Calculated properties

fluorite-type NiSi₂, neutral antisite nickel on the silicon sublattice, in the nickel-rich limit, using a cell of 24 atoms; DFT (r2SCAN) (remark: doubtful: it includes the strain energy of another functional's geometry); defect formation enthalpy ΔH_f -0.76 eV
rock-salt PbTe, neutral missing lead atom, in the tellurium-rich limit, using a cell of 32 atoms; PET-OMat-S (machine-learned potential); defect formation enthalpy ΔH_f 0.88 eV